Compound  Symmetry  Theory  Mean electron effective mass [electron masses]  experiment
rhombohedral cesium germanium tribromide  -  r2SCAN+rVV10  0.31  -
Sb2O2(CO3)  Cm  r2SCAN+rVV10  0.66  -
silver pyrosilicate (Ag6Si2O7)  P2/c  r2SCAN  0.54  -
Rb3Ca2UTe6  C2/m  r2SCAN+rVV10  4.30  -
Li2CaPaSe4  I-4m2  r2SCAN  0.95  -
AgGaCr4S8  F-43m  r2SCAN  0.49  -
CuMg30CrO32  P4/mmm  r2SCAN+U  44.00  -
U(BH4)3  Fm-3c  r2SCAN  0.81  -
Sr3Mn2O8  R-3m  r2SCAN+U  3.70  -
Na2AcAlH8  P2/m  r2SCAN  0.54  -
MnSnF4  C2/c  r2SCAN+U  0.53  -
SrFeTeO6  C2  r2SCAN+U  2.50  -
Rb2InP  Amm2  r2SCAN+rVV10  0.89  -
CaCuP4O12  C2/c  r2SCAN  35.00  -
FeB12H12  P-1  r2SCAN+rVV10  34.00  -
zinc sulphide (ZnS)  P3m1  r2SCAN  0.21  ZnS (phase not stated): electron mass = 0.28 m_e (at Γ)